Compound; System; Theory; Atomic spin population (Voronoi partitioning) [electrons]
diamond cubic Si; scandium interstitial, charge +2, spin 1/2, about C3v symmetry, nucleus: Si with 4 Si at 2.35 to 2.36 Å, 4.55 Å from the atom with the most spin, mean of 3 alike; r2SCAN on HSE06 geometries; 0.005